| crystal | space group | system | method | remark | result | measured |
|---|---|---|---|---|---|---|
| tetragonal Zr₅Fe₂Pd | #140 | molybdenum substituting for iron (MoFe), substituted fraction x = 1/8 | r²SCAN | - | density of states N(E) averaged over approximately E_F ± 0.4 eV 0.883 states/eV per atom | - |
| Hf4Ir3Cu | Pmm2 | neutral Hf vacancy (next to 2 Hf and 7 Ir), 32-atom cell, from the pure elements | r²SCAN | - | ΔE_f 4.3 eV | - |
| MoAl4 | I4/m | (100) surface, 13.1 Å film | LDA | doubtful: it includes the strain energy of another functional's geometry | surface formation energy 2.0 J/m² | - |
| monoclinic Ti₂V₃C₄(001) surface | #12 | 12.7 Å slab | HSE06 | - | computed band gap 0.0 eV | - |
| orthorhombic CuGa₂AsSe₂(110) surface | #36 | 11.9 Å slab | r²SCAN | - | ionisation energy 4.9 eV | - |
| orthorhombic ordered Ga₀.₆Al₀.₄P(100) surface | #44 | 7.7 Å slab | HSE06 | - | computed E_g (direct) 2.057 eV | - |
| Ca2IrInN | P4/mmm | C substituting for N, 1 in 6 | LDA | doubtful: it includes the strain energy of another functional's geometry | substitutional energy 1.9 eV | - |
| orthorhombic InGaS₂Se | #36 | sheet, 2L | rVV10 | - | ionisation energy 6.4 eV | - |
| Fe2Co3Ni2 | - | (100) film, about 8 Å thick (on the ordered crystal's own axes), with Ru for the outermost Fe | N12 | - | magnetic moment 1.4 Bohr magnetons per atom | - |
| Ti2MoWAg6Al6 | Fmmm | - | PBEsol | - | volume per atom 16 Å^3/atom | - |
| hexagonal Hf₂CSi | #194 | gallium substituting for silicon (GaSi), substituted fraction x = 1/8 | PBEsol | - | density of states N(E) averaged over approximately E_F ± 0.4 eV 0.326 states/eV per atom | - |
| orthorhombic ordered Si₀.₅Ge₀.₅O₂(010) surface | #65 | 12.3 Å slab | PBEsol | - | computed E_g (direct) 2.342 eV | - |
| tetragonal ZnTa₂O₆ | #136 | - | SG4 | - | computed widest band gap in the vicinity of the Fermi level 2.928 eV; computed energy separation between the highest filled and lowest empty states 2.928 eV | ZnTa2O6 (Pbcn): band gap = 4.36 eV |
| TiMo3Te8 | Pmm2 | neutral F interstitial, 24-atom cell, from the pure elements | LDA | doubtful: it includes the strain energy of another functional's geometry | ΔE_f -2.5 eV | - |
| cubic MgCr₂Te₄ | #227 | neutral copper at an interstitial site (Cuᵢ), calculated in a cell of 28 atoms | HSE06 | - | computed energy separation between the highest filled and lowest empty states 0.000 eV; total spin moment per cell 25 μ_B; maximum spin magnetic moment on a single atom 3.478 μ_B | - |
| tetragonal HfNi₄Al₃ | #123 | gallium substituting for aluminum (GaAl) (site 3 of 3), substituted fraction x = 1/12 | PBEsol | - | substitutional energy 0.5 eV | - |
| IrAl3 | P63/mmc | Cd substituting for Ir, 5.56% Cd | HSE06 | doubtful: the cells may differ in a second way, such as a distortion that only some of them made, so their differences needn't come from the stated change | density of states N(E) averaged over approximately E_F ± 0.4 eV 0.131 states/eV per atom | - |
| monoclinic W₃Mo₂S₅Se₅ | #8 | neutral sulfur vacancy defect (VS) (site 1 of 5), 30-atom cell, chemical potentials of the pure elements | r2SCAN+D3(BJ) | - | ΔE_f 3.4 eV | - |
| Sr2TeBr2 | P-3m1 | (11-20) surface, 7.1 Å film | HSE06 | - | computed band gap 3.1 eV | - |
| tetragonal In₃S₄ | #141 | lead substituting for indium (PbIn) (6-fold site), substituted fraction x = 1/12 | GAM | - | density of states N(E) averaged over approximately E_F ± 0.4 eV 0.271 states/eV per atom | - |
| TiTaW2 | F-43m | (110) surface, 11.2 Å film | PBEsol | - | work function φ 4.7 eV | - |
| tetragonal Sc₅Bi₄Te | #87 | - | PBEsol | - | compression modulus 66 GPa | - |
| trigonal MgZn₇S₅Se₃ | #156 | tellurium substituting for sulfur (TeS) (site 5 of 5), substituted fraction x = 1/15 | B1WC | - | computed widest band gap in the vicinity of the Fermi level 2.638 eV; computed energy separation between the highest filled and lowest empty states 2.638 eV | - |
| rhombohedral Sc₂SnN | #166 | - | r²SCAN | - | cell length a 3.298 Å; c 21.64 Å; density ρ 5.441 g/cm^3; average nearest-neighbor distance 2.451 Å; minimum distance between any two atoms 2.238 Å | - |
| Ga5PAs4 | Imm2 | - | PBEsol | - | average electron effective mass 0.04 m0 | - |
| rhombohedral CdAl₂SnO₆ | #146 | neutral cadmium-on-aluminum antisite (CdAl) (site 1 of 2), calculated in a cell of 40 atoms | DD-r2SCANH | - | computed widest band gap in the vicinity of the Fermi level 3.637 eV; computed energy separation between the highest filled and lowest empty states 0.000 eV; total spin moment per cell 1 μ_B; maximum spin magnetic moment on a single atom 0.142 μ_B | - |
| tetragonal VZn₂Ga | #123 | neutral zinc-on-vanadium antisite (Zn(V)), calculated in a cell of 32 atoms | PBEsol | - | density of states N(E) averaged over approximately E_F ± 0.4 eV 0.443 states/eV per atom | - |
| trigonal Ti₂Co₂NiSi₄ | #164 | copper substituting for cobalt (CuCo), 25% Cu substitution | PBEsol | doubtful: the average over energy may be far from the value at the Fermi level itself, and can even change the other way | density of states N(E) averaged over approximately E_F ± 0.4 eV 0.435 states/eV per atom | - |
| cubic CoIr₃ | #221 | - | PBEsol | - | volume per atom 13 Å^3/atom | - |
| monoclinic GaAl₆As₆Sb | #8 | - | sX-LDA | - | computed widest band gap in the vicinity of the Fermi level 1.299 eV; computed energy separation between the highest filled and lowest empty states 1.299 eV | - |
| monoclinic CaO₂ | #15 | yttrium substituting for calcium (YCa), 25% Y substitution | SOGGA | - | computed energy separation between the highest filled and lowest empty states 0.000 eV | - |
| Li2AgTlCl6 | R3 | Sn substituting for Tl, 1 in 4 | r2SCAN+D3(BJ)-ATM | - | substitutional energy -0.6 eV | - |